Calculated properties

r2SCAN predicts that BaSrZrTiO6 (F-43m) (+3% uniaxial strain along [001]) has a theoretical direct band gap of 2.736 eV.
PET-OMat-S (machine-learned potential) predicts that MnGa2Al6 (P-62m, hexagonal) has a shear modulus (VRH average) of 29.46 GPa, an isotropic Young's modulus in the Voigt–Reuss–Hill (VRH) scheme of 79.21 GPa, a C11 of 154.7 GPa, a C12 of 71.42 GPa, a C13 of 61.48 GPa and a C33 of 94.94 GPa.
SevenNet-l3i5 (machine-learned potential) predicts that Pb2STe (C2/m, monoclinic) has a shear modulus (VRH average) of 20.31 GPa, an isotropic Young's modulus in the Voigt–Reuss–Hill (VRH) scheme of 52.41 GPa, an energy per atom referenced to the P4/mmm structure of -51.89 meV/atom, a Hill-averaged Poisson ratio of 0.290, a longitudinal acoustic velocity (polycrystalline average) of 2.986 km s⁻¹ and a polycrystalline shear wave velocity of 1.623 km s⁻¹.
r2SCAN predicts that NiAs-type beryllium telluride (P = 20 GPa) has a relative volume change of -17.73 %.
rVV10 gives Pd3Sb2S8 (P-3m1, trigonal) a softest optical mode frequency at q = 0 (negative if unstable) of 49.34 cm-1.
BEEF-vdW gives C10H8BI2N2 (P-1, triclinic) (remark: without LO-TO splitting) a top zone-centre optical mode of 3180 cm-1.
PET-MAD-S 1.6 (machine-learned potential) gives TaNbAsBi (Cm, monoclinic) a shear modulus (VRH average) of 78.99 GPa, an isotropic Young's modulus in the Voigt–Reuss–Hill (VRH) scheme of 198.1 GPa, a Hill-averaged Poisson ratio of 0.254, a longitudinal acoustic velocity (polycrystalline average) of 4.553 km s⁻¹, a polycrystalline shear wave velocity of 2.614 km s⁻¹ and a Debye temperature from elastic constants of 318.3 K.
rev-vdW-DF2 gives MgCu2ZnO4 (Pmm2, orthorhombic) a magnetization M of 0.07 μ_B/atom.